Calculated properties

Calculations on tetragonal CaCsIBr2 (P4/mmm, No. 123) with PET-OMAD-S (machine-learned potential) yield a C44 of 5.29 GPa, a Voigt-Reuss-Hill Poisson ratio ν_VRH of 0.287, a longitudinal acoustic velocity (polycrystalline average) of 2.896 km s⁻¹, a polycrystalline transverse sound velocity of 1.584 km s⁻¹ and a Θ_D (elastic) of 155.3 K.

Calculations on rhombohedral ordered GeS0.5Se0.5 (R-3m, No. 166) with PET-MAD-S 1.6 (machine-learned potential) yield a C44 of 54.96 GPa, a Voigt-Reuss-Hill Poisson ratio ν_VRH of 0.242, a longitudinal acoustic velocity (polycrystalline average) of 4.573 km s⁻¹, a polycrystalline transverse sound velocity of 2.668 km s⁻¹ and a Θ_D (elastic) of 318.6 K.